Calculated properties

| compound | space group | case | method | result |
|---|---|---|---|---|
| (112̄0) CdCaF₄ surface | R3̄m | thickness t = 7.6 Å | PBEsol | ionization energy 7.0 eV |
| SnO | Pmn21 | sheet, 2 layers | r²SCAN+rVV10 | cleavage energy 0.4 J/m² |
| SnRuBa₂O₆ | Fm3̄m | - | PBE | volume 14 Å³ per atom |
| HfGeO4 | Cmmm | (010) surface, 10.0 Å film | PBEsol | electron affinity 6.4 eV |